{"compound": "AlHgInO₄", "space_group": "No. 160", "method": "PBEsol+D3(BJ)", "remark": "doubtful: it includes the strain energy of another functional's geometry", "ΔEf [eV per atom]": -1.74}
{"compound": "Si₆Ti₆VW₃", "space_group": "No. 149", "method": "optB88-vdW", "calculated Eg [eV]": 0.00}
{"compound": "HfS₂", "space_group": "No. 194", "system": "nanosheet, thickness 1 layer", "method": "HSE", "calculated Eg [eV]": 1.81, "expt.": "bulk HfS2 (C6): band gap = 1.96 eV (indirect)"}
{"compound": "RuPdSi4", "space_group": "R-3m", "system": "As substituting for Si (10-fold site), 6.25% As", "method": "GGA-PBEsol", "lattice constant a [Å]": 4.027, "unit cell dimension c [Å]": 19.76, "mean distance between the dopant and its 10 nearest neighbours [Å]": 2.715, "volume change per atom [%]": 1.078}
{"compound": "K2TaNbO6", "space_group": "Fm-3m", "system": "neutral Ta-on-Nb antisite, 40-atom cell, from the pure elements", "method": "r²SCAN", "energy of formation [eV]": -0.68}
{"compound": "In6AlGaN8", "space_group": "Cm", "method": "SevenNet-l3i5 (machine-learned potential)", "V/N [Å³ per atom]": 14.7}
{"compound": "AlO₃Sc (11-20)", "space_group": "No. 161", "system": "thickness t = 7.6 Å", "method": "GGA-PBEsol", "calculated Eg [eV]": 3.70}
{"compound": "O₃Rh₂ (0001)", "space_group": "No. 167", "system": "thickness t = 6.9 Å", "method": "optB88-vdW", "valence band maximum below the vacuum level [eV]": 5.17}
{"compound": "Cd₂MgS₃", "space_group": "No. 156", "method": "GGA-PBEsol", "lattice constant a [Å]": 4.086, "unit cell dimension c [Å]": 9.974}
{"compound": "O₂Si", "system": "slab model of the (100) surface, approximately 8 Å thick", "method": "GGA-PBEsol", "valence band maximum below the vacuum level [eV]": 8.62}
{"compound": "GeO₄Ti (100)", "space_group": "No. 65", "system": "thickness t = 13.0 Å", "method": "rigid-ion Morse (force field)", "surface energy σ [J/m2]": 1.84}
{"compound": "Cd2Hg2TeSSe2", "space_group": "Pm", "method": "GGA-PBEsol", "mixing energy relative to CdHgSSe and CdHgTeSe in the R3m structure [meV per atom]": 8.870}